Computed values

| Compound | Space group | Method | Result |
|---|---|---|---|
| La5AgPb3 | P6_3/mcm | r2SCAN | percent expansion of the a axis for 1% volume expansion 0.25; per cent change in c-axis length for a unit-cell volume change of 1 per cent 0.51 |
| CuMgGe2O6 | C2/c | r2SCAN | percent expansion of the a axis for 1% volume expansion 0.41; per cent change in b-axis length for a unit-cell volume change of 1 per cent 0.36; per cent change in c-axis length for a unit-cell volume change of 1 per cent 0.39 |
| 2H-zinc selenide | - | r2SCAN | percent expansion of the a axis for 1% volume expansion 0.35; per cent change in c-axis length for a unit-cell volume change of 1 per cent 0.30 |
| YPt4In4 | P6_3/mmc | r2SCAN | percent expansion of the a axis for 1% volume expansion 0.33; per cent change in c-axis length for a unit-cell volume change of 1 per cent 0.34 |